We ran r2SCAN on B3Co3CrMn2 (space group #51) and found that its enthalpy of formation is -0.3 eV atom⁻¹.